{"formula": "Bi4STe2Se3", "sg": "Cm", "xc": "rev-vdW-DF2", "formation energy [eV/atom]": -0.33}
{"formula": "Pt2TaS2Se4", "sg": "P3m1", "case": "neutral S-on-Se antisite (site 2 of 4), cell size N_atoms = 36", "xc": "HSE06+D3(BJ)", "density of states within about 0.4 eV of the Fermi level [states/eV per atom]": 0.181}
{"formula": "In5TiZr4", "sg": "P4/mmm", "case": "neutral vacant Ti site, cell size N_atoms = 40", "xc": "r²SCAN", "mean outward shift of the defect site's first shell of neighbours [Å]": -0.044, "largest shift of a host atom [Å]": 0.096}
{"formula": "Ni3Ge", "sg": "I4/mmm", "xc": "LDA", "computed band gap [eV]": 0.00}
{"formula": "Cu3Ag", "sg": "P4/mmm", "case": "(110) surface, 7.6 Å thick film", "xc": "HSE06", "remark": "doubtful: it includes the strain energy of another functional's geometry", "surface energy [J/m2]": 1.14}
{"formula": "Au2TiHf", "sg": "C2/m", "xc": "PBEsol+DMFT", "largest lasting moment of a d shell in the paramagnet [μB]": 0.921, "largest instantaneous moment of a d shell [μB]": 1.825, "mass enhancement of the quasiparticles": 1.821}
{"formula": "Fe2GdB2", "sg": "I4/mmm", "case": "(101) surface, 13.4 Å thick film", "xc": "r²SCAN", "surface energy [J/m2]": 2.09}
{"formula": "Al4Cu2CoRu", "sg": "P4mm", "case": "Zn-for-Al substitution (next to 6 Al, 4 Co and 4 Cu), 1 of 16 replaced", "xc": "PBEsol+DMFT", "largest lasting moment of a d shell in the paramagnet [μB]": 0.199, "largest instantaneous moment of a d shell [μB]": 1.345}
{"formula": "LaSc3Zn4", "sg": "P4/mmm", "case": "Hf substituting for Sc (site 2 of 3), 1 in 12", "xc": "HSE06", "density of states within about 0.4 eV of the Fermi level [states/eV per atom]": 0.656}
{"formula": "Bi2Pd4Ca", "sg": "P42/mnm", "case": "Sr-for-Ca substitution, 1 of 4 replaced", "xc": "PBEsol", "density of states within about 0.4 eV of the Fermi level [states/eV per atom]": 0.532}
{"formula": "SnSrO3", "sg": "Imma", "case": "Rh-for-Sn substitution, 25% Rh-doped", "xc": "r²SCAN", "lattice constant a [Å]": 5.684, "lattice constant b [Å]": 7.977, "lattice constant c [Å]": 5.732, "mean distance from the doped site to its 6 nearest neighbours [Å]": 2.014, "change in volume per atom [%]": -2.023}
{"formula": "K2HSBr", "sg": "P21/m", "case": "Ca-for-K substitution (7-fold site), 1 of 12 replaced", "xc": "HSE06", "computed widest gap near the Fermi level [eV]": 4.317, "computed gap between filled and empty levels [eV]": 0.000}
{"formula": "MoTi7CN3", "sg": "Cm", "case": "neutral vacant Ti site (site 6 of 7), cell size N_atoms = 36", "xc": "PBEsol", "density of states within about 0.4 eV of the Fermi level [states/eV per atom]": 0.599}
{"formula": "PtPdNi2Ge4", "sg": "Pm", "xc": "rev-vdW-DF2", "density of states within about 0.4 eV of the Fermi level [states/eV per atom]": 0.313}
{"formula": "VTa2", "sg": "P4/mmm", "xc": "r2SCAN+D3(BJ)-ATM", "density of states within about 0.4 eV of the Fermi level [states/eV per atom]": 1.408}
{"formula": "RuMgBa2O6", "sg": "Fm-3m", "case": "Mn-for-Ru substitution, 1 of 4 replaced", "xc": "r2SCAN+rVV10", "remark": "not the ground state", "substitution energy [eV]": -0.78}